Computed values

wurtzite InAs, [1-100] axis strained uniaxially by +2% by PBEsol+D3(BJ) => strain energy 2.367 meV per atom, uniaxial stress σ (positive in tension) 1.445 GPa
CaO, atomically thin sheet by PBE => average in-plane Young's modulus Y$_{2D}$ 120.7 N/m
ordered Ge$_{0.5}$Si$_{0.5}$O$_2$ [P2$_1$/c, no. 14] by PBEsol => hole effective mass (harmonic mean over directions) 1.249 m₀
AuCu3-type Sn$_3$Th by PBEsol => formation enthalpy -0.52 eV atom⁻¹
In4Ga2P3As3 [Cm], -1.5% biaxial strain in the (001) plane by HSE06@PBE => calculated E$_{gap}$ 1.02 eV
SnSe, atomically thin sheet, biaxial strain ε$_∥$ = -1% by HSE06@PBE => IP 4.47 eV
ordered Ga$_{0.5}$In$_{0.5}$Sb [P3m1, no. 156] by SevenNet-0 (machine-learned potential) => bulk modulus B 36 GPa
simple cubic Bi by PBE => bulk modulus B 47 GPa; vs experiment: Bi (R-3m): bulk modulus = 31.5 GPa (300 K)